First-principles data

## Cu3Fe4V6O24 in P1
HSE06 results
computed band gap E_g: 3.27 eV

## ZrZnGe in P4/nmm, no. 129
r²SCAN results
free-carrier plasma frequency: 3.24 eV
square root of the mean-square Fermi velocity: 4.77 ×10⁵ m/s
figure of merit ρ_0λ: 24.5 ×10⁻¹⁶ Ω m²
lowest plasma frequency ω_p: 2.96 eV
ω_p,max: 3.73 eV
figure of merit ρλ along the optimal transport axis: 19.0 ×10⁻¹⁶ Ω m²

## Pd8AlTe2 in C2/m
r²SCAN results
Pd 4d PDOS at E_F (states/eV/Pd atom): 0.27
Al 3p PDOS at E_F (states/eV/Al atom): 0.27
Te 5s PDOS at E_F (states/eV/Te atom): 0.048
Te 5p PDOS at E_F (states/eV/Te atom): 0.50

## Cs2PuBr6 in Fm-3m, no. 225
r2SCAN+rVV10 results
volume: 36.4 Å^3/atom

## SrAlON in Pca21, no. 29
r²SCAN results
computed band gap E_g: 2.64 eV

## Li2TaSbO6 in R3, no. 146
r2SCAN shifted to the HSE06 gap results
ordinary index n_o at 589 nm (E ⊥ c): 2.02
refractive index n in the crystallographic c direction at λ = 589 nm: 2.04

## KIn2F7 in Immm, no. 71
r²SCAN results
formation energy: -2.90 eV per atom

## Na2NiSe2 in Cmc21
HSE06 results
computed band gap E_g: 1.93 eV